[GGA-PBEsol] Al₁₂Ru in Im3̄ (remark: without LO-TO splitting): highest phonon wavenumber at q = 0 (without LO–TO splitting) = 382 cm-1